First-principles data

Sc3GeN2 (P63/mmc), (10-12) surface by r²SCAN+rVV10 → work function φ 3.2 eV
Ni₆AlGe (P4/mmm, No. 123) by DFT (r2SCAN) → calculated density 8.53 g/cc, signed distance to the hull of all other phases (positive above) 0 meV atom⁻¹, cohesive energy per atom 4.76 eV atom⁻¹, DOS at E_F 0.65 per eV per atom